Computed values

trigonal Tl₂CuCdScTe₄ (space group P3m1, #156), temperature: 300 by derived from AMSET without the carriers' screening of phonons (r2SCAN's bands fitted to HSE06's, with spin-orbit coupling), and from the phonons' Boltzmann equation (r2SCAN) → peak figure of merit with holes at 600 K for the lattice scaled from 300 K 0.69
trigonal ordered Cd₀.₅Zn₀.₅O (space group P3m1, #156) by derived from AMSET without the carriers' screening of phonons (r2SCAN's bands fitted to HSE06's, with spin-orbit coupling), and from the phonons' Boltzmann equation (r2SCAN) → peak figure of merit with holes at 600 K for the lattice scaled from 300 K 0.090